formula & symmetry & case & theory & electron band mass [m_e] \\
\hline
Cu$_2$GaBS$_4$ & I$\bar{4}$ & carriers: electrons & HSE06 with spin-orbit coupling where it matters, over all directions & 0.48 \\
PbGa2O4 & Ama2 & - & HSE06 with spin-orbit coupling where it matters, over all directions & 1.15 \\
stannite AZTS & - & - & r2SCAN+rVV10, without spin-orbit coupling, over all directions & 0.16 \\
Zn$_2$SeS & P$\bar{4}$m2 & - & r2SCAN+rVV10, without spin-orbit coupling, over all directions & 0.17 \\
Ti3Sn7O20 & Cmmm & carriers: electrons & HSE06 with spin-orbit coupling where it matters, over all directions & 1.70 \\
AuGeAs & C2 & - & HSE06 with spin-orbit coupling where it matters, over all directions & 0.15 \\
In3AlAs4 & P-43m & - & r2SCAN+rVV10, without spin-orbit coupling, over all directions & 0.06 \\
spinel Y$_2$CdS$_4$ & Fd$\bar{3}$m & - & r²SCAN & 0.28 \\
ScAl$_3$N$_4$ & Cm & - & r2SCAN, over all directions & 0.35 \\
Cs$_5$Te$_3$ & I4/m & - & r2SCAN, without spin-orbit coupling, over all directions & 0.50 \\
wolframite-type scandium orthotantalate & - & carriers: electrons & HSE06 with spin-orbit coupling where it matters, over all directions & 2.37 \\
Cd4SeS3 & R3m & - & r²SCAN & 0.15 \\
CsSbF$_6$ (caesium hexafluoroantimonate) & R$\bar{3}$ & - & HSE06 with spin-orbit coupling where it matters, over all directions & 0.91 \\
Mg$_2$CdO$_3$ & P$\bar{3}$m1 & - & r2SCAN+rVV10, without spin-orbit coupling, over all directions & 0.34 \\
RhSbS & P213 & - & HSE06 with spin-orbit coupling where it matters, over all directions & 2.16 \\
Rb2KAlF6 & Fm-3m & - & r2SCAN, without spin-orbit coupling, over all directions & 0.51 \\
wurtz-kesterite Ag$_2$ZnSiS$_4$ & - & - & HSE06 with spin-orbit coupling where it matters, over all directions & 0.24 \\
ilmenite-type zinc metatitanate & R$\bar{3}$ & carriers: electrons & HSE06 with spin-orbit coupling where it matters, over all directions & 3.19 \\
CuGeAsS & R3m & - & HSE06 with spin-orbit coupling where it matters, over all directions & 0.11 \\
chalcopyrite BeSnAs2 & I-42d & carriers: electrons & HSE06 with spin-orbit coupling where it matters, over all directions & 0.32 \\
Al6Ge5 & R-3c & - & HSE06 with spin-orbit coupling where it matters, over all directions & 0.25 \\
Ca$_2$BeN$_2$ & P2$_1$/c & - & r2SCAN, without spin-orbit coupling, over all directions & 1.20 \\
ZnHfN2 & P3m1 & - & HSE06 with spin-orbit coupling where it matters, over all directions & 0.88 \\
orpiment (diarsenic trisulfide) & - & - & r2SCAN+rVV10, over all directions & 1.52 \\
In$_3$GaN$_4$ & Cm & - & HSE06 with spin-orbit coupling where it matters, over all directions & 0.11 \\
CdIn3AsTe4 & P1 & - & HSE06 with spin-orbit coupling where it matters, over all directions & 0.11 \\
AgInSiS4 & I-4 & - & HSE06 with spin-orbit coupling where it matters, over all directions & 0.30 \\
Ag$_4$HgGe$_2$S$_7$ & Cc & - & HSE06 with spin-orbit coupling where it matters, over all directions & 0.20 \\
Bi2Ge2O7 & C2/m & - & r²SCAN & 0.59 \\
Zn2GeS4 & I-4 & - & HSE06 with spin-orbit coupling where it matters, over all directions & 0.28 \\
stannite copper magnesium tin sulfide & - & - & HSE06 with spin-orbit coupling where it matters, over all directions & 0.23 \\
ZrSnF$_6$ & Cmme & - & r2SCAN+rVV10, without spin-orbit coupling, over all directions & 2.42 \\